Computed values

1. wurtzite Al0.67Sc0.33N with O on 12.5% of the anion sites and compensating vacancies on 4.17% of the cation sites, stress-free, one quasi-random Al30Sc16N42O6 cell, single domain: r²SCAN+rVV10 clamped-ion contribution to the piezoelectric constant e33 -0.44 C/m², e33 − e33^(0), with e33^(0) the clamped-ion term 2.91 C/m², C33 (clamped-ion) 351 GPa
2. wurtzite AlN with Lu on 33.3% of the cation sites, (0001) film at +3% biaxial strain, one quasi-random Al32Lu16N48 cell, single domain: r²SCAN+rVV10 clamped-ion contribution to the piezoelectric constant e33 -0.28 C/m², e33 − e33^(0), with e33^(0) the clamped-ion term 3.20 C/m², C33 (clamped-ion) 341 GPa
3. In-doped wurtzite GaN with In on 50% of cation sites, 0 GPa, Ga₂₄In₂₄N₄₈ quasirandom supercell, single configuration, one polar domain: r²SCAN+rVV10 clamped-ion contribution to the piezoelectric constant e33 -0.84 C/m², e33 − e33^(0), with e33^(0) the clamped-ion term 1.92 C/m², C33 (clamped-ion) 377 GPa
4. polar orthorhombic (Pca21) ZrO₂ with Tb on 6.25% of the cation sites and compensating vacancies on 1.56% of the O sites, zero stress, single Zr₃₀Tb₂O₆₃ SQS, single domain, axis 1 ∥ long axis, axis 3 ∥ P (fluorite reference): r²SCAN+rVV10 clamped-ion contribution to the piezoelectric constant e33 0.61 C/m², e33 − e33^(0), with e33^(0) the clamped-ion term -1.84 C/m², C33 (clamped-ion) 421 GPa